Compound & Symmetry & Functional & Result \\
\hline
orthorhombic VP$_2$O$_7$ & P2$_1$2$_1$2$_1$, #19 & r2SCAN meta-GGA & total magnetic moment per atom 0.10 μB per atom \\
tetragonal yttrium dicarbide & - & r2SCAN+rVV10 & bulk modulus K 123 GPa \\